GGA-PBE predicts that vacancy-ordered double perovskite Cs2TeI6 (111) (20.1 Å thick) has a surface energy of 0.0 J/m². GGA-PBE gives Zr2Ta5C7 (zirconium tantalum carbide) (P-1) a density of states within about 0.4 eV of the Fermi level of 0.286 states/eV per atom.